Within r2SCAN+U, quadruple perovskite CaCu₃Mn₄O₁₂ is found to have a modulus of rigidity (G) of 132 GPa and a Young's modulus of 330 GPa.
CaZn₂P₂ (P-3m1) was studied in r²SCAN, where its theoretical density equals 4.07 g/cm³, its energy above the convex hull of competing phases equals -105 meV per atom and its E_coh equals 3.21 eV atom⁻¹.
Within r2SCAN+rVV10, PaBiSb (P4/nmm) is found to have a total magnetic moment per atom of 0.00 Bohr magnetons per atom.
Within r2SCAN+U, Bi₂NiMnO₆ (C2/c) is found to have a volume of 11.7 Å³ per atom.
BeTe (F-43m) was studied in HSE, where its theoretical minimum vertical gap between the valence and conduction bands equals 4.47 eV. In experiments on BeTe (F-43m), the smallest direct gap is 4.2 eV.
Within HSE, BaPbF6 (R-3m) is found to have a theoretical VBM–CBM gap of 5.32 eV.
NaLiSiF₆ (P-31c) was studied in GGA-PBE, where its theoretical VBM–CBM gap equals 7.57 eV.
U2Pd2In (P4/mbm) was studied in r²SCAN, where its volume equals 22.8 Å³ per atom.
Within r²SCAN, TlC4N3 (P-1) is found to have a theoretical density of 3.23 g/cm³, an energy above the convex hull of competing phases of 387 meV per atom and an E_coh of 5.48 eV atom⁻¹.
Within PBE linear response, Nb₃Mn₂FeB₄ (Pmmn) (transition: Néel) is found to have a θCW (linear response) of -1163 K, a spin-wave bandwidth (linear response) of 326 meV and a magnon velocity vm calculated by the linear-response method of 26.2 km s⁻¹.
half-Heusler HfPtPb was studied in r²SCAN, where its K0 equals 139 GPa.
Pb2CdWO6 (Pmn21) was studied in r2SCAN+rVV10, where its theoretical density equals 9.38 g/cm³ and its E_coh equals 5.09 eV atom⁻¹.
Within HSE, SnI₂F₂ (C2/m) is found to have a theoretical minimum vertical gap between the valence and conduction bands of 1.99 eV.
Within HSE, BiB₂AsO₆ (P1) is found to have a volume of 13.3 Å³ per atom.
Within HSEsol, MoBr₂Cl₄ (P-1) is found to have a theoretical VBM–CBM gap of 1.25 eV.
PdPtSi (Pnma) was studied in r²SCAN, where its formation energy per atom equals -0.75 eV atom⁻¹.
Within r²SCAN, SrTiF₅ (P2₁2₁2₁) (remark: the magnetic order is undecided) is found to have a total magnetic moment per atom of 0.14 Bohr magnetons per atom.
Within r²SCAN, PtZrS2 (P3m1) is found to have a volume of 19.5 Å³ per atom.
Cr₂S₃ (Pbcn) was studied in r²SCAN, where its highest magnetic moment on any atom equals 2.79 μ_B and its Js equals 0.84 T. In experiments on Cr2S3 (β, R-3), the ordered moment is 1.36 μB (for Cr, 4.2 K, Cr II site).
Within r²SCAN, WReCo₃Ni₃ (P-6m2) is found to have a K0 of 255 GPa.
NaFeO2·H2O (P212121) was studied in r2SCAN+rVV10, where its highest magnetic moment on any atom equals 3.52 μ_B, its Js equals 0.00 T and its energy gain of the FM state over the most stable alternative spin configuration equals -448 meV per magnetic atom.
Within GGA-PBE, Sr2MgTeO6 (P21/c) is found to have a theoretical density of 5.44 g/cm³, an energy above the convex hull of competing phases of -39 meV per atom and an E_coh of 4.86 eV atom⁻¹.
NaNi2AlO6 (Cm) (no spin) was studied in r2SCAN+rVV10, where its formation energy per atom equals -1.70 eV atom⁻¹.
Within r²SCAN, RuAsTe (P2₁/c) is found to have a formation energy per atom of -0.47 eV atom⁻¹.
Within r²SCAN, GdNiSn (F-43m) is found to have a formation energy per atom of -0.58 eV atom⁻¹.
Cs₂TlGaH₆ (Fm-3m) was studied in HSE, where its theoretical VBM–CBM gap equals 0.92 eV.
monoclinic NiWO₄ was studied in r²SCAN, where its theoretical density equals 8.00 g/cm³ and its energy above the convex hull of competing phases equals -59 meV per atom.
Within GGA-PBE, BaLaPt2 (Fm-3m) is found to have a theoretical density of 10.61 g/cm³, an energy above the convex hull of competing phases of 149 meV per atom, an E_coh of 5.13 eV atom⁻¹ and a DOS(EF) of 0.51 per eV per atom.
Cs₃Fe₃Ru₂O₁₂ (P1) was studied in r2SCAN+U, where its formation energy per atom equals -1.45 eV atom⁻¹.
CoPS (Pca21) was studied in r²SCAN, where its formation energy per atom equals -0.61 eV atom⁻¹.
Within r2SCAN+rVV10, Zn2MnPd2O8 (C2/m) is found to have a highest magnetic moment on any atom of 2.52 μ_B, a Js of 0.00 T and an energy gain of the FM state over the most stable alternative spin configuration of -1 meV per magnetic atom.
TaVCo2 (Fm-3m) was studied in r²SCAN, where its total magnetic moment per atom equals 0.99 Bohr magnetons per atom.